Simulation summary

Within r2SCAN meta-GGA, KGd2H2S2 (P63/mmc, no. 194) (remark: the magnetic order is undecided) is found to have a magnetization M of 2.11 μB per atom.
Within r2SCAN+rVV10, PbBi2CdMn4Al2O16 (Pm, no. 6) is found to have a crystallographic density Dx of 6.78 g/cc, an energy relative to the most stable decomposition products of 31 meV atom⁻¹ and a cohesive energy Ec of 5.01 eV per atom.